## WC (tungsten carbide) (P-6m2), vacancy-mediated Cu diffusion, substitutional on the C site, paired with V_C
DFT-r2SCAN results
q$_{Bader}$(Cu) at the transition state: -0.60 e
Cu magnetic moment at the saddle point: 0.0 μB
saddle-point relaxation volume: 9.8 Å³
minimum Cu-W distance at the transition state: 2.29 Å
minimum Cu-C distance at the transition state: 2.86 Å

## CuAl$_2$ (copper dialuminide) (I4/mcm), Nb substitutional on Cu
LAK + defect scattering theory results
remark: not checked against measurements
isotropic average of the dilute-limit defect resistivity per at.%: 20.4 μΩ cm per at.%

## gaseous WCp2H⁻, anion of: bis(cyclopentadienyl)hydridotungsten
ωB97M-V//ωB97X-D3(BJ) results
spin multiplicity of the ground state: 1

## α-cristobalite SiO$_2$(101) surface with 4.9 single silanol groups per nm², Hf atom (in C9H17HfN2; bonded to 2 N and 5 C, and to O of the surface) of the adsorbed product of the step O-H* + HfCp(NMe2)3 → O-Hf(C5H5)(NMe2)2* + HNMe2, θ = 0.61 nm⁻²
r2SCAN ΔSCF on r2SCAN+rVV10 geometries results
remark: not checked against measurements; the product may have lower forms; less sure for a transition metal in a compound
binding-energy shift of the Hf 4f7/2 photoemission line relative to the Hf site bonded to 3 N and 5 C in the gas-phase HfCp(NMe2)3 precursor: 0.89 eV
initial-state part of the Hf 4f7/2 shift (relative to Hf bonded to 3 N and 5 C in gaseous HfCp(NMe2)3): 1.29 eV
final-state (screening) part of the Hf 4f7/2 shift (relative to Hf bonded to 3 N and 5 C in gaseous HfCp(NMe2)3): -0.40 eV

## pristine C54 TiSi$_2$(001), Ru atom (in O4Ru; bonded to 4 O, and to Si and 2 Ti of the surface) of reacted RuO4 (split into O3Ru (on Si and Ti) and O (on Si and Ti)), θ = 0.64 nm⁻²
r2SCAN on r2SCAN+rVV10 geometries results
remark: the thin slab distorts; the surface is metastable, as it has a lower form; other products may be lower
ground-state Bader charge of Ru: 0.51 e
final-state partial charge on Ru from Bader analysis, including the charge of the core hole: 0.32 e
adsorbate Bader electron gain in the core-hole state (overstates charge transfer): 1.01

## intermediate in the aqueous cleavage of the Si-Si bond of SiH2-Si on an edge of a ten-atom cage cut from silicon and capped with H, as on a (100) face (a cluster model of silicon) by F⁻, 3 further explicit waters, etchant at 1 mol/L, direct path with no adduct; at this point: with the bond broken and a new group on the center
ωB97M-V/SMD//B3LYP-D4 results
WBI(Si–Si_leaving): 0.06
net atomic charge of the silicon centre from intrinsic atomic orbitals: 0.86 e
partial charge on the leaving silicon from intrinsic atomic orbital analysis: -0.32 e
WBI of the newly formed Si–F bond: 0.54

## a-In–Ga–Zn–O with cation ratio In:Ga:Zn = 10:1:1, O atom (bonded to 4 In at 2.11 to 2.26 Å), melt-quench model no. 2, without defects
LAK on r2SCAN geometries results
remark: such values missed their lab check; a learned potential made the glass
oxygen-17 quadrupolar coupling C_Q: -2.60 MHz

## pristine (100) surface of TiN, reaction Ru(dmbd)(CO)3 → Ru(CO)3* + dmbd* (Ru(dmbd)(CO)3 = tricarbonyl(2,3-dimethylbutadiene)ruthenium) at a full inhibitor layer of butanethiol (bound by BuSH → C4H9S* + ½ H2; 5.6 per nm²), slab cell with a surface area of 1.78 nm²
rev-vdW-DF2//r2SCAN+rVV10 results
remark: not checked against measurements; from a constrained structure, not a true saddle; the inhibitors move aside, over an unknown barrier; the reference layer relaxed to a lower form
E$_{TS}$ relative to the separated reactants: 6.36 eV
transition-state energy difference between the inhibited and uninhibited surfaces (inhibited − uninhibited, each at its best site): 6.85 eV